VMoO5 in Pnma / hybrid DFT (HSE06) / calculated minimum vertical gap between the valence and conduction bands: 1.70 eV; vs measured: VMoO5 (P4/n): optical gap 0.9 eV (direct allowed plot, lower of two edges, photoacoustic spectroscopy)